First-principles data

AgNb₂Se₂S₄ (C2/m, #12) was studied in r2SCAN+rVV10, where its mean interband ε2 from 800 to 2500 nm equals 9.7.
Zr₂Co₃Ni (R3̄m, #166) was studied in DFT (r2SCAN), where its mean interband ε2 from 800 to 2500 nm equals 49.
Within DFT (r2SCAN), Ni3Ru2Ir4 (C2/m) is found to have a mean interband ε2 from 800 to 2500 nm of 92.
Within DFT (r2SCAN), Hf2MnPt (P4/mmm) is found to have a mean interband ε2 from 800 to 2500 nm of 21.
SrLaGa₄ (P6/mmm, #191) was studied in DFT (r2SCAN), where its mean interband ε2 from 800 to 2500 nm equals 21.
Within DFT (r2SCAN), Sr₃Ag₂Sn₄ (C2/m, #12) is found to have a mean interband ε2 from 800 to 2500 nm of 16.
NbCuGe₂ (P4/nmm, #129) was studied in DFT (r2SCAN), where its mean interband ε2 from 800 to 2500 nm equals 26.
Within r2SCAN+rVV10, Cs₂Pd₂ThTe₄ (C2/m, #12) is found to have a mean interband ε2 from 800 to 2500 nm of 4.7.
Y₂Pt₄Ga₅ (Fmmm, #69) was studied in DFT (r2SCAN), where its mean interband ε2 from 800 to 2500 nm equals 43.
Within r2SCAN+rVV10, Y₅AsTe₄ (I4/mmm, #139) is found to have a mean interband ε2 from 800 to 2500 nm of 10.
HfCrIr₂ (P4/mmm, #123) was studied in DFT (r2SCAN), where its mean interband ε2 from 800 to 2500 nm equals 28.
Hf₂BiP (R3m, #160) was studied in DFT (r2SCAN), where its mean interband ε2 from 800 to 2500 nm equals 39.